a single Ag adatom on 3% biaxially tensile-strained Ir(111) was studied in r2SCAN+rVV10 (remark: the program warned about an electronic state), where its nearest-neighbour distance to Ir at the preferred adsorption site equals 2.72 Å, its height above the topmost atom of the clean surface at the most stable adsorption site equals 2.16 Å, its atoms-in-molecules (AIM) charge at the lowest-energy site equals 0.23 e, its abs(m_s) of the adatom from Hirshfeld partitioning, lowest-energy adsorption site equals 0.00 μB and its ΔE_hcp-fcc equals 0.039 eV.